Calculated properties

## Al7As5Sb2 (Imm2, #44), Ge dopant on an As site (site 2 of 3), 20% Ge
MS1 results
calculated gap between filled and empty levels: 0.000 eV